Calculated properties

1. Na₂MgBr₄ (space group Cmmm), wavelength: 589: HSE06 with independent particles, at long wavelengths zero-frequency refractive index n(0) from HSE06 bands in the IPA 1.69, Δn(ω→0) (IPA on HSE06 bands) 0.015